DFT results

crystal; space group; system; theory; result
TiCu2; Fd-3m; -; PBEsol+SOC; "density of states within about 0.4 eV of the Fermi energy 1.140 states/eV per atom; largest atomic spin magnetic moment 1.090 μB; maximum absolute m_orb over all atomic sites 0.012 μB"
LaY₅Sb₄As₂; P1; -; MS-PBEl; density of states within about 0.4 eV of the Fermi energy 0.146 states/eV per atom
ZrIrGa₅; P4/mmm; -; vdW-DF2; density of states within about 0.4 eV of the Fermi energy 0.382 states/eV per atom
Y₃Ag₂Al₇; R3̄m; Zr_Y (20-fold site), 8.33% Zr; rev-vdW-DF2; density of states within about 0.4 eV of the Fermi energy 0.360 states/eV per atom
Y₂Pd₃RhGe₄; P4̄m2; V_Pd⁰ (5-fold site), 40-atom cell; TM; density of states within about 0.4 eV of the Fermi energy 0.511 states/eV per atom
Y₂Ni₄CuP₃; P4̄m2; Cu_Ni⁰ (site 3 of 3), 40-atom cell; hybrid DFT (HSE06); density of states within about 0.4 eV of the Fermi energy 0.319 states/eV per atom
Ca₂ScMoO₆; C2/m; -; DFT (r2SCAN); "density of states within about 0.4 eV of the Fermi energy 0.215 states/eV per atom; spin polarization around the Fermi energy 92.07 %; largest atomic spin magnetic moment 0.602 μB"
CrSb₃S₈; R3̄m; -; r²SCAN+rVV10; "density of states within about 0.4 eV of the Fermi energy 0.283 states/eV per atom; spin polarization around the Fermi energy -9.22 %; largest atomic spin magnetic moment 2.707 μB"
NbRh3; Pm-3m; -; v2-sregTM; density of states within about 0.4 eV of the Fermi energy 0.607 states/eV per atom
Sc2CS; P63/mmc; Sb substituting for S, 1 in 8; DFT (r2SCAN); density of states within about 0.4 eV of the Fermi energy 0.108 states/eV per atom
Sr5MgZn2; Fmmm; neutral Mg-on-Zn antisite, 32-atom cell; r²SCAN+SOC; density of states within about 0.4 eV of the Fermi energy 1.057 states/eV per atom
Y₄CTe₂; P1̄; -; DFT (LDA); density of states within about 0.4 eV of the Fermi energy 0.697 states/eV per atom